According to DFT-LDA, AgAlSiTe4 in I-4, #82 has a reciprocal of the direction-averaged inverse hole effective mass of 0.254 m_e.
According to HLE16, KTlTeSe4 in Cm (remark: doubtful) has a reciprocal of the direction-averaged inverse hole effective mass of 1.185 m_e.
At the r²SCAN+rVV10 level, Ca3Sn2O7 in Cmmm, #65 shows a reciprocal of the direction-averaged inverse hole effective mass of 1.104 m_e.
According to rMS-RPBEl, ordered AgGa0.5Al0.5Se2 in I-42m, #121 has a reciprocal of the direction-averaged inverse hole effective mass of 0.236 m_e.
At the r2SCAN meta-GGA level, SrYAgSe3 in Cmcm shows a reciprocal of the direction-averaged inverse hole effective mass of 0.478 m_e.
At the GGA-PBEsol level, ordered GaTa0.5Nb0.5O4 in Cm, #8 (remark: doubtful) shows a reciprocal of the direction-averaged inverse hole effective mass of 2.607 m_e.
According to GGA-PBEsol, Mg2ZnSn3O6 in Fmm2, #42 (remark: doubtful) has a reciprocal of the direction-averaged inverse hole effective mass of 0.798 m_e.
According to GGA-PBEsol, NaAlSnS4 in I-4, #82 (remark: doubtful) has a reciprocal of the direction-averaged inverse hole effective mass of 1.833 m_e.
At the GGA-PBEsol level, Li5HBr3F in Cm, #8 (remark: doubtful) shows a reciprocal of the direction-averaged inverse hole effective mass of 0.815 m_e.
At the r²SCAN+rVV10 level, SnGeO3 in R3, #146 shows a reciprocal of the direction-averaged inverse hole effective mass of 0.697 m_e, a highest Γ-point phonon frequency of the simulation cell of 679.6 cm^-1 and a Sn2O3–Ge2O3 mixing energy (R-3 endmembers as reference) of 18.38 meV/atom.
At the GGA-PBEsol level, YAgSe2 in P2/m shows a reciprocal of the direction-averaged inverse hole effective mass of 0.307 m_e, a shear modulus (VRH average) of 20.06 GPa, a Young's modulus (Voigt–Reuss–Hill average) of 53.34 GPa, a Poisson's ratio (Hill) of 0.330 and an aggregate compressional wave velocity VP of 3.666 km s⁻¹.
According to MS2, magnesium indium sulfide in P-42m, #111 (remark: doubtful) has a reciprocal of the direction-averaged inverse hole effective mass of 0.640 m_e.
According to rVV10, YSc3In2N6 in P2/m has a reciprocal of the direction-averaged inverse hole effective mass of 0.350 m_e.
At the r²SCAN+D3(BJ) level, Te4AsP3Cl4 in P3m1, #156 (remark: doubtful: it relaxed to a cell whose proportions differ from the given one's by over 8%) shows a reciprocal of the direction-averaged inverse hole effective mass of 0.824 m_e, a highest Γ-point phonon frequency of the simulation cell of 336.0 cm^-1 and a TeAsCl–TePCl mixing energy (P3m1 endmembers as reference) of -2.225 meV/atom.
At the r2SCAN meta-GGA level, Sr3CaSO3 in Amm2 shows a reciprocal of the direction-averaged inverse hole effective mass of 0.825 m_e and a highest Γ-point phonon frequency of the simulation cell of 396.2 cm^-1.
According to r2SCAN meta-GGA, ordered Mg0.4Cd0.4Zn0.2Se in Imm2, #44 has a reciprocal of the direction-averaged inverse hole effective mass of 0.432 m_e.
According to r2SCAN meta-GGA, ordered Mg0.25Hg0.75Se0.25Te0.75 in R3m, #160 has a reciprocal of the direction-averaged inverse hole effective mass of 0.117 m_e.
At the r2SCAN meta-GGA level, Sr3InPO3 in P63/mmc (remark: doubtful) shows a reciprocal of the direction-averaged inverse hole effective mass of 1.034 m_e.
According to TASK, ordered CdSn0.5Si0.5As2 in I-4, #82 has a reciprocal of the direction-averaged inverse hole effective mass of 0.181 m_e.
At the DFT-LDA level, GaAl2N3 in I-4m2, #119 (biaxial ε∥ = -1%, (001) plane) (remark: doubtful) shows a reciprocal of the direction-averaged inverse hole effective mass of 0.634 m_e.
At the GGA-PBEsol level, TlCu2InCl6 in R-3, #148 (remark: doubtful) shows a reciprocal of the direction-averaged inverse hole effective mass of 4.094 m_e.
According to GGA-PBEsol, KLiSeO4 in F-43m, #216 (remark: doubtful) has a reciprocal of the direction-averaged inverse hole effective mass of 2.276 m_e.
According to MGGAC, Al2AsSb in R3m has a reciprocal of the direction-averaged inverse hole effective mass of 0.289 m_e.
At the AM05 level, ordered PbS0.4Se0.4Te0.2 in R3m, #160 (remark: doubtful) shows a reciprocal of the direction-averaged inverse hole effective mass of 0.115 m_e.